Calculations on WMo3Se3Te5 (P3m1) (strained +2.25% in shear between [1-100] and [0001]) with rev-vdW-DF2 yield a mean distance to the nearest neighbour of 2.654 Å, a shortest distance from Te to its first shell of neighbours of 2.712 Å and a longest distance from Te to its first shell of neighbours of 2.725 Å.

Calculations on NiPd (P-6m2) with DFT (r2SCAN) yield an energy of formation of 0.10 eV per atom.